Sc4Ga5Si3 (Cm, no. 8)
functional: PET-OMAD-S (machine-learned potential)
volume: 17.1 Å³ per atom

Cs2VMnF6 (Fm-3m, no. 225)
functional: DFT-LDA
remark: doubtful
CBM effective mass: 1.74 m0

CdPbF6 (R-3, no. 148), +3% biaxial strain in the (0001) plane, other dimensions held
functional: HSE06 hybrid DFT
remark: doubtful: it relaxed to a cell whose proportions differ from the given one's by over 8%; without LO-TO splitting
highest phonon wavenumber at q = 0 (without LO–TO splitting): 575 cm-1

CdMg3O4 (P-4m2, no. 115)
functional: HSE06 hybrid DFT
computed min. direct gap: 3.241 eV
shear modulus (VRH average): 40.13 GPa
E_VRH: 108.3 GPa
c11: 196.0 GPa
c12: 56.19 GPa
c13: 109.0 GPa

cubic HfV2 (Fd-3m, no. 227), on the lattice of TaV2
functional: PET-OMat-S (machine-learned potential)
wavenumber of the lowest-lying optical phonon at the Brillouin zone centre (negative if imaginary): 136.3 cm-1

Cs2RbKCl2F2 (P2/m, no. 10)
functional: PBEsol+D3(BJ)
remark: doubtful: the cell and its end members may not have kept one structure
mixing energy relative to Cs2RbKF4 and Cs2RbKCl4 in the P2/m structure: 114.9 meV per atom

monoclinic Ba2BiTaO6
functional: MACE-MPA-0 (machine-learned potential)
volume: 16.3 Å³ per atom

RaNiBr6 (R-3m, no. 166)
functional: PET-MAD-S 1.6 (machine-learned potential)
bulk elastic modulus: 22 GPa

ZrCu2Zn (Fm-3m, no. 225)
functional: DFT (PBEsol)
electrical resistivity at 300 K: 20.7 uOhm cm

GaSbTe3 (P2_1/m, no. 11)
functional: r2SCAN+rVV10
remark: doubtful: the gap is so narrow that the bands may be crossed or inverted
computed E_g: 0.03 eV

NbCo5 (Cmmm, no. 65)
functional: HSE06 hybrid DFT
remark: doubtful: the cell isn't fully relaxed
magnetization M: 1.43 Bohr magnetons per atom

K2Li2HfSe4 (C2/m, no. 12)
functional: WC
remark: doubtful
CBM effective mass: 0.40 m0

TiSn2Se6 (C2/m, no. 12), -1.2% uniaxial strain along [010]
functional: r2SCAN+D3(BJ)
volume: 25.0 Å³ per atom

Be2SSe (P-4m2, no. 115), at 8 GPa
functional: PET-OMat-S (machine-learned potential)
volume: 14.6 Å³ per atom

SrPdAg4 (P-6m2, no. 187)
functional: PET-OMat-S (machine-learned potential)
c44: 27.54 GPa
Poisson's ratio (Hill): 0.319
v_L (polycrystal): 3.643 km s⁻¹
transverse elastic wave velocity in the polycrystal: 1.880 km s⁻¹
elastic-constant Debye temperature T_D: 225.5 K

In4GaP2Sb3 (R3m, no. 160)
functional: DFT (PBEsol)
volume: 29.5 Å³ per atom

CaPbF4 (P4/mmm)
functional: PBEsol0
highest phonon frequency at q = 0 for the cell used in the calculation: 378.2 cm-1
mixing energy relative to CaF2 and PbF2 in the Fm-3m structure: 19.95 meV per atom

MnAl2Pd9 (P-3m1, no. 164)
functional: MACE-MPA-0 (machine-learned potential)
shear modulus (VRH average): 53.35 GPa
E_VRH: 142.8 GPa
highest phonon frequency at q = 0 for the cell used in the calculation: 218.8 cm-1
Poisson's ratio (Hill): 0.339
v_L (polycrystal): 4.736 km s⁻¹
transverse elastic wave velocity in the polycrystal: 2.338 km s⁻¹

MgCdO2 (R3m), +1.2% biaxial strain in the (0001) plane
functional: HSE06 hybrid DFT
computed min. direct gap: 2.169 eV

Cd3SnSeTe3 (P4/mmm)
functional: PET-OMAD-S (machine-learned potential)
shear modulus (VRH average): 23.28 GPa
E_VRH: 60.75 GPa
c11: 79.82 GPa
c12: 46.39 GPa
c13: 27.62 GPa
c33: 104.3 GPa

CsCl-type ScCo
functional: r2SCAN meta-GGA
remark: without LO-TO splitting
highest phonon wavenumber at q = 0 (without LO–TO splitting): 221 cm-1

LiLuC (F-43m)
functional: DFT-LDA
reciprocal of the direction-averaged inverse hole effective mass: 0.782 m0

CuGa3As2Te2 (P-4m2), +1% biaxial strain in the (110) plane
functional: DFT-LDA
wavenumber of the lowest-lying optical phonon at the Brillouin zone centre (negative if imaginary): 47.20 cm-1

CdZn2STe2 (I-4m2, no. 119), -3% uniaxial strain along [001]
functional: r2SCAN meta-GGA
wavenumber of the lowest-lying optical phonon at the Brillouin zone centre (negative if imaginary): 39.25 cm-1